Computed values

Q: What does our DFT code and PySCF (periodic CASCI) give for Mo³⁺-doped Cs₂NaInCl₆?
A: The E(²E_g) is 1.184 eV, the energy difference between the ⁴T_2 absorption and emission maxima is 0.617 eV and the hν_em is 1.184 eV.

Task: estimate the DFT code and PySCF (periodic CASCI) result for the chromium(III) impurity in Cs₂LiInF₆ at a pressure of 7 gigapascals.
Answer: E(²E_g) 1.920 eV, energy difference between the ⁴T_2 absorption and emission maxima 0.494 eV and hν_em 1.410 eV

Task: estimate the VASP and PySCF (embedded CASSCF) result for the chromium(III) impurity in Rb₂LiGaF₆ at a pressure of 5 gigapascals.
Answer: E(²E_g) 2.440 eV, ⁴T_2g ← ⁴A_2g absorption maximum 1.824 eV, energy difference between the ⁴T_2 absorption and emission maxima 0.330 eV and hν_em 1.494 eV

Q: What does VASP and PySCF (embedded CASSCF) give for K2NaScF6:Cr³⁺ at 8 GPa?
A: The E(²E_g) is 2.441 eV, the energy difference between the ⁴T_2 absorption and emission maxima is 0.291 eV and the hν_em is 1.669 eV.

Task: estimate the DFT code and PySCF (periodic CASCI) result for the chromium(III) impurity in Cs₂KGaF₆ at a pressure of 7 gigapascals.
Answer: E(²E_g) 1.950 eV, ⁴T_2g ← ⁴A_2g absorption maximum 1.992 eV and hν_em 1.580 eV